Calculated properties

r²SCAN+rVV10 gives a Cl atom (in Cl3H2HfO2Y; bonded to Hf; accepting an H bond from O; one of 3 alike) of the adsorbed product of the step Y-O-H* + HfCl4 → Y-O-HfCl3* + HCl (earlier: YCp3 binds at O-H and loses Cp as CpH, then H2O replaces the grafted group's Cp with OH, releasing CpH (twice)) on low-cristobalite SiO2 (101) facet terminated by single silanols at 4.9/nm² (surface coverage 0.61 nm⁻²) (remark: one OH had gained or lost an atom beforehand, which the equation doesn't show; the product may have lower forms) a d_Cl-Hf of 2.36 Å, a H···A hydrogen-bond length (accepted from O) of 2.36 Å and a height along the surface normal, measured from the adsorbate-free slab's topmost heavy atom of 2.7 Å.